Simulation summary

We ran evGW@r2SCAN on Mg5SSe4 (space group I4/mmm) and found that its computed min. direct gap is 3.720 eV. We ran r2SCAN-L on Ca₂NiPtGa (space group Cm, No. 8) and found that its mean atomic volume is 20.2 Å^3/atom. We ran LDA on HfTiZnIn (space group P4mm, No. 99) (biaxially strained by +1.2% in the (001) plane) and found that its density of states N(E) averaged over approximately EF ± 0.2 eV is 0.961 states/eV per atom, its average band velocity magnitude at EF is 2.470 10⁵ m/s, its total energy per atom referenced to zero strain is 2.531 meV per atom and its average in-plane normal stress (+ tensile, − compressive) is 1.635 GPa. When Ti₃AuN (space group Pm-3m, No. 221) ((001) in-plane biaxial strain of +3%, no out-of-plane cell relaxation) is calculated with PBEsol+DMFT, the largest local d moment surviving at long times in the paramagnet is 0.317 μ_B, the instantaneous d-shell moment (maximum over sites) is 1.609 μ_B and the quasiparticle mass enhancement factor m*/mb is 1.385.